First-principles data

compound	symmetry	method	volume [Å³/atom]
Ir5Al6	Immm	r2SCAN+rVV10	14
MgPd2Ag6	C2/m	MACE-MPA-0 (machine-learned potential)	17